Computed values

## La3RhSe2 in I4/mmm
HSE06 results
calculated band gap: 0.0 eV

## intermetallic TiCu3Zn in Cmcm, orthorhombic
r²SCAN results
quadrupole coupling size (Zn): 3.14 MHz
highest NQR line (Zn): 0.920 MHz

## Rb2NaCrCl6 (rubidium sodium chromium chloride) in Fm-3m, cubic
r²SCAN+U+rVV10 shifted to the HSE06 gap results
onset of direct absorption at 10 per μm: 4.53 eV
direct absorption at 589 nm: 0.00 per μm
efficiency of an ideal solar cell 0.5 μm thick by direct absorption: 0.0 %

## intermetallic ZrTiGa2 in Pmmm, orthorhombic
r²SCAN results
permittivity at 633 nm (ε1): 0.95
permittivity at 633 nm (ε2): 20

## V6MoRu in P4/mmm
r²SCAN results
formation energy: -0.2 eV per atom

## intermetallic AgAu6Ga2 in Amm2, orthorhombic
r²SCAN results
mean interband ε2 from 800 to 2500 nm: 54

## C16H15ClN4O2 in P-1, triclinic
r²SCAN+rVV10 results
electrons per atom (filled shells, C 2p): 2.6
band centre from the valence band top (filled shells, C 2p): -5.64 eV
electrons per atom (filled shells, H 1s): 0.7
band centre from the valence band top (filled shells, H 1s): -5.94 eV
electrons per atom (filled shells, O 2p): 4.6
band centre from the valence band top (filled shells, O 2p): -3.59 eV

## intermetallic La3Ni2Zn9 in Immm, orthorhombic
r²SCAN results
unscreened plasma energy of free electrons: 3.40 eV
least unscreened plasma energy over polarisations: 2.82 eV
lowest plasmon: 12.77 eV
plasmonic quality −ε1/ε2 at 633 nm: 0.26
sunlight absorbed by an opaque piece: 35 %
daylight through a 10 nm film: 24 %

## CeEu3O6 (cerium europium oxide) in R-3, rhombohedral
r²SCAN results
net magnetic moment: 1.9 μB per atom

## La3RuGa3Ge2 (lanthanum ruthenium gallium germanide) in P-62m, hexagonal
r²SCAN results
states at the Fermi level per eV per atom of its element (Ge 4p): 0.11

## La2TaPt4Ge3 (lanthanum tantalum platinum germanide) in P-4m2, tetragonal
r²SCAN results
mean Bader charge (La): 1.62 e
mean Bader charge (Ta): 1.30 e
mean Bader charge (Pt): -1.27 e
mean Bader charge (Ge): 0.19 e

## intermetallic Sc2Pd4GaAl in P4/mmm, tetragonal
r²SCAN results
plasma frequency: 5.67 eV
rms Fermi velocity: 6.45 ×10⁵ m/s
resistivity times mean free path: 10.0 ×10⁻¹⁶ Ω m²
lowest plasma frequency: 5.59 eV
highest plasma frequency: 5.72 eV
resistivity times mean free path along best axis: 9.95 ×10⁻¹⁶ Ω m²